Calculated properties

crystal; symmetry; functional; remark; alloy formation enthalpy from the Pnma parent compounds SrZrO3 and SrPbO3 [meV per atom]
Sr4Zr3PbO12; P-1; rSCAN; doubtful: it includes the strain energy of another functional's geometry; 0.893